| Crystal | Symmetry | Functional | Hill-averaged shear modulus GH [GPa] | Hill-averaged Young's modulus [GPa] | Elastic stiffness coefficient c11 [GPa] | Elastic stiffness coefficient c12 [GPa] | Elastic stiffness coefficient c13 [GPa] | Elastic stiffness coefficient c33 [GPa] |
|---|---|---|---|---|---|---|---|---|
| Ta2MoCo9 | R3m | EAM (force field) | 55.50 | 152.1 | 277.7 | 191.3 | 125.5 | 316.3 |